First-principles data

[GGA-PBEsol] In2TaNbO8 in P2: minimum optical phonon frequency ω_min at the Γ point (imaginary modes negative) = 110.9 cm⁻¹, average high-frequency dielectric constant = 5.149, mean long-wavelength refractive index = 2.269
[r²SCAN] Hg3Cd2Se5 in R3m: minimum optical phonon frequency ω_min at the Γ point (imaginary modes negative) = 17.22 cm⁻¹